Calculated properties

compound & space group & system & functional & result & experimental value \\
\hline
Cd5(SH)2S3BrCl & #36 & - & HSE06+D3 & volume 23.6 Å³ per atom & - \\
Sc3SbAs & P4/nmm & - & PBEsol & bulk modulus 79 GPa & - \\
Bi16NiPtTi14O56 & #5 & - & HSE06 & calculated band gap with spin-orbit coupling 1.75 eV & - \\
Tl4In2Cr3Hf3Se16 & #3 & - & r2SCAN & net moment 0.00 μB per atom & - \\
antiperovskite CoNi3N & - & - & r2SCAN & density 8.09 g/cm³; energy above competing phases 98 meV/atom; cohesive energy 4.61 eV/atom; states at Fermi level 0.97 per eV per atom & - \\
Li6O2Te & #55 & - & HSE06 & net moment 0.00 μB per atom & - \\
La6Pd16In7 & #225 & carbon interstitial (C_i) & r2SCAN & binding energy of one added C atom -0.19 eV; volume that one added C atom takes up -6.8 Å³; change of the cell's net moment with one C atom added -1.12 μB & - \\
bixbyite In2O3 & #206 & - & G0W0 with spin-orbit coupling & calculated band gap 2.85 eV & band gap = 2.8 eV (indirect) \\